{"compound": "monoclinic Cs3Y3Zn3BiSe8", "space_group": "Cm", "system": "dopant pair: middle", "method": "DFT (r2SCAN)", "shortest distance between the two Bi atoms [Å]": 4.974}
{"compound": "WAlO4", "space_group": "P21/c", "system": "(010) surface, 9.0 Å film", "method": "TM", "work function [eV]": 4.63}